| compound | space group | case | theory | remark | result |
|---|---|---|---|---|---|
| Hf2Zr2NbN5 | I4/mmm | - | DFT (r2SCAN) | - | D(E) averaged from about 0.2 eV below to about 0.2 eV above E_F 0.289 states/eV per atom |
| Ba3Ge2 | P43212 | in the Ba3Sn2 lattice | PBE+D3(BJ) | doubtful: the gap is so narrow that the bands may be inverted | m_h* (harmonic average over directions) 0.748 mₑ |
| CoRu | P63/mmc | - | BLYP | without LO-TO splitting | highest phonon wavenumber at q = 0 (without LO–TO splitting) 227 cm^-1 |
| Mg2TiO4 (magnesium orthotitanate) | P4122 | - | AM05 | - | volume per atom 10.8 A^3/atom |